First-principles data

Pd2In3 (P-3m1) by r2SCAN + SOC + Boltzmann transport (remark: the same calculation in r2SCAN missed its lab check) => phonon-limited resistivity at 673 K (along a) 18.0 μΩ cm, phonon-limited resistivity at 673 K (along c) 27.7 μΩ cm, phonon-limited resistivity at 673 K (averaged over directions) 20.4 μΩ cm
dissociation of adsorbed SiClCH3 into adsorbed CH3 and SiCl on the Si-terminated TaSi2(10-12) surface by r2SCAN+rVV10//rev-vdW-DF2 (remark: the same calculation in rev-vdW-DF2 missed its lab check; a lower path, on which other bonds change too, may exist) => activation barrier from the adsorbed reactant 1.37 eV
layered hexagonal (held flat) AlN with Gd on 8.33% of the cation sites, clamped to the wurtzite phase's (0001) plane at -2% biaxial strain, one quasi-random Al44Gd4N48 cell by HSE06 on r2SCAN+rVV10 geometries (remark: not checked against measurements) => energy relative to the wurtzite film 574.5 meV per formula unit
Co 2-atom cluster on dimerized Si(100)-(2×1) carrying a single H on every dimer atom, energetically lowest form found, including reactive binding to the surface by r2SCAN+rVV10 (remark: this method missed its lab check; an atom lies within the surface; it reacts with the surface, and a lower structure may well be missing; the reference is hcp Co, though this method puts fcc lower) => energy per atom relative to the bulk metal 1.37 eV
β-trisilicon tetranitride, H interstitial (H_{i}), total magnetic moment 1 μB for q = 0 and 0 μB for q = -1, metastable configuration at q = 0 by DFT (r2SCAN) (remark: one charge is never the lowest (negative U); such values missed their lab check) => effective phonon energy (charge 0, along the 0/-1 configuration coordinate) 61 meV, relaxation energy (charge -1, from the geometry of charge 0) 1.71 eV, Huang Rhys factor (charge -1, from the geometry of charge 0) 21, effective phonon energy (charge -1, along the 0/-1 configuration coordinate) 79 meV, emission width at 0 K (electron capture at charge 0) 0.83 eV
the reaction CCN* → C2* + N* on Si-terminated CoSi2(111) by RPBE//rev-vdW-DF2 (remark: not checked against measurements; the surface itself rearranges) => reaction energy (each species adsorbed separately) 1.12 eV
InGaZnO4 (indium gallium zinc oxide) (P2/m), N–N defect pair (N_{O}–N_{O}), Ga and Zn ordered in rows, charge +1, Ci but nearly C2h symmetry, atom: one of the defect's two N, with 1 N, 1 Ga and 2 Zn as neighbours by DFT (r2SCAN) (remark: the defect has a further local mode, which wasn't calculated) => on-site force constant (stiffest axis, with all other atoms held) 32.0 eV/Å², on-site force constant (middle axis, with all other atoms held) 20.8 eV/Å², on-site force constant (softest axis, with all other atoms held) 6.38 eV/Å²
SiH2(NEt2)2 adsorbed on hydroxylated bixbyite Y2O3(111), with 3.1 bridging OH per nm², adsorbed without dissociation, 0.52/nm² by HSE06-D3//r2SCAN+rVV10 (remark: not checked against measurements) => adsorption energy (negative if bound) -2.40 eV
a-HfO2 with a surface OH coverage of 6.7 per nm², bis(cyclopentadienyl)dimethylhafnium adsorbed on a full inhibitor layer of butanethiol (bound by BuSH + OH* → C4H9S* + H2O; 3.3 per nm²), less one molecule per cell,, simulation cell cross-section 1.19 nm² by rev-vdW-DF2//r2SCAN+rVV10 (remark: not checked against measurements; one patch of a glass that a learned potential made) => molecular adsorption energy (negative if bound) -0.74 eV
amorphous phase of In-Ga-Zn-O with 1:1:4 cation stoichiometry, O atom (bonded to 1 In and 3 Zn; 3.12 Å from the defect) at an O vacancy (charge 0; the missing O was bonded to 4 Zn; nearest metals Zn at 1.5 Å, Zn at 1.8 Å, Zn at 1.9 Å, Zn at 2.8 Å and Zn at 3.3 Å) by DFT (r2SCAN) (remark: not checked against measurements; a learned potential made the glass; with the core hole its sign may differ) => initial-state O 1s binding-energy shift (relative to its element's mean in the defect-free film) -0.19 eV, initial-state O 1s binding-energy shift (relative to the same atom without the defect) 0.10 eV
AlH3(N(CH3)3) adsorbed on Al-terminated θ-CuAl2(001) precovered with 1.1 dmap per nm², 1.83 nm² cell, dmap: 1-dimethylamino-2-propoxide by rev-vdW-DF2 (remark: the surface itself rearranges) => net Bader charge on the adsorbate -0.87 e, work function change on adsorption -0.46 eV, highest harmonic wavenumber of the adsorbate 3031 cm-1
amorphous GaZnO_x (Ga/Zn = 1/1), O atom (neighbours Ga at 1.85 Å (which has 4 O), Zn at 1.87 Å (4 O), Zn at 1.94 Å (4 O); 2.51 Å from the defect) at interstitial H (charge 0; as H on metal; nearest metals Zn at 1.8 Å, Zn at 1.9 Å, Zn at 3.0 Å, Ga at 3.2 Å and Zn at 3.3 Å) by DFT (r2SCAN) (remark: a learned potential made the glass; the structure isn't a minimum in HSE06; this form is never the stable one in HSE06) => net s spin on the atom (in its PAW sphere) 0.004 electrons, net p spin on the atom (in its PAW sphere) 0.102 electrons
the fourth transition state in the aqueous cleavage of the Al-O bond of Al(OH)2(H2O)-OSi(OH)3 (a cluster model of a silicate of Al) by H2O2 (keeping its O-O bond), 3 further explicit waters, etchant at 1 mol/L, a path on which the metal first binds the new group; at this point: Al-O breaks by B3LYP-D4/C-PCM => Al-O distance (bond to the leaving group) 2.600 Å, magnitude of the imaginary frequency 81 cm-1
Si–N bond cleavage by F⁻ in the silicon nitride cluster model Si(NH2)F2-N(SiH3)2 in aqueous solution, 3 extra explicit H2O, [etchant] = 1 M, associative pathway by ωB97M-V/SMD//B3LYP-D4 (remark: this method missed its lab check; the change with temperature is unreliable; probably overstates the barrier, as another protonated group would leave first; ωB97M-V's Si-N barriers are far below those from measured etch rates) => Gibbs energy barrier at 80 °C (largest rise from the reactants or any minimum reached first) 72.9 kJ/mol, log10 of the Eyring rate per bond in s⁻¹ (80 °C, 1 mol/L of etchant) 2.1
gas-phase reaction Al(hfac)Cl2 → Al(hfac)Cl + Cl, hfac: hexafluoroacetylacetonate by a collision-limit estimate on r2SCAN-D4//PBE0-D3(BJ) with Lindemann falloff (remark: not checked against measurements) => log10 of an upper bound on the rate constant in s⁻¹ (300 °C, in 100 Pa of N2) -23.0
NiAl (nickel monoaluminide) (Pm-3m), freestanding 0.74-nm-thick (111)-oriented thin film, 9 atomic layers, Al-terminated on both sides, ordered H adlayer of 7.1 atoms/nm² on the top surface by DFT (r2SCAN) => density of states at the Fermi level (per atom of the conductor) 0.345 states/(eV atom)
a-SiO2 with a surface OH coverage of 4.1 per nm², reaction Mo(cht)(CO)3 → Mo(cht)(CO)2* + CO (Mo(cht)(CO)3 = tricarbonyl(cycloheptatriene)molybdenum) at a full inhibitor layer of butylphosphonic acid (bound by BuPO3H2 + OH* → PC4H10O3* + H2O; 3.4 per nm²), less one molecule per cell,, simulation cell cross-section 1.45 nm² by r2SCAN+rVV10 (remark: not checked against measurements; a spectator ligand has slipped on or left its metal; from a constrained structure, not a true saddle; one patch of a glass that a learned potential made; the slab has a lower form) => transition-state energy (relative to the separated reactants) 1.53 eV, activation barrier (from the adsorbed state) 2.17 eV, shift of the transition-state energy by the inhibitor (inhibited less uninhibited surface, each at its best site) 0.85 eV
Ti–Sb pair (neutral atoms, isolated), lowest-energy state found, zero impact parameter, as a function of c.m. collision energy by scalar-relativistic r2SCAN (remark: not checked against measurements) => distance of closest approach (at 300 eV) 0.855 Å, distance of closest approach (at 1000 eV) 0.609 Å, distance of closest approach (at 3000 eV) 0.4228 Å
the gas-phase dissociative ionization e⁻ + ZnMe2(SMe2) → ZnMe(SMe2) + CH3⁺ + 2 e⁻ by r2SCAN-D4//ωB97X-D3(BJ) (remark: not checked against measurements) => thermochemical threshold energy at 0 K 13.08 eV
amorphous Ga2O3 (a-Ga2O3), Ga atom (neighbours O at 1.84, 1.88, 1.92 and 1.99 Å; nearest metal Ga at 2.72 Å; 1.82 Å from the defect) at an O vacancy holding one H (charge 0; as H on metal; the missing O was bonded to 3 Ga; nearest metals Ga at 1.8 Å, Ga at 1.8 Å, Ga at 2.5 Å, Ga at 3.1 Å and Ga at 3.4 Å) by DFT (r2SCAN) (remark: not checked against measurements; a learned potential made the glass; this method's Ga and In couplings were 30 to 70% too small in two measured radicals; the isotropic part lacks core polarization; this form is never the stable one in HSE06) => isotropic ⁶⁹Ga hyperfine coupling 368 MHz, principal ⁶⁹Ga hyperfine value (smallest in size) 345 MHz, principal ⁶⁹Ga hyperfine value (middle in size) 347 MHz, principal ⁶⁹Ga hyperfine value (largest in size) 413 MHz
I–Cs pair (neutral atoms, isolated), zero of energy at infinitely separated atoms, lowest electronic state obtained by scalar-relativistic LDA (remark: not checked against measurements) => interaction energy (0.35 Å apart) 10312.8 eV, interaction energy (0.4 Å apart) 7189.5 eV, interaction energy (0.45 Å apart) 5151.0 eV, interaction energy (0.5 Å apart) 3781.8 eV, interaction energy (0.6 Å apart) 2086.9 eV, interaction energy (0.7 Å apart) 1259.1 eV
the reaction Ir(CH2CCH2)(CO)3* → Ir(CO)3* + CH2CCH2* on Ir(111) by r2SCAN+rVV10//rev-vdW-DF2 (remark: this method puts whole depositions too far uphill) => reaction energy (each species adsorbed separately) -0.23 eV
the gas-phase reaction HfCp(OMe)3 → HfCp(OMe)2 + OMe by CCSD(T)//PBE0-D3(BJ) (remark: not checked against measurements) => bond dissociation enthalpy at 298 K 476.0 kJ/mol
CH2CC(ads) → CH2(ads) + C2(ads) on C49-TiSi2(021) (Si termination, a < c < b) by rev-vdW-DF2 (remark: this method missed its lab check) => activation barrier from the adsorbed reactant 1.14 eV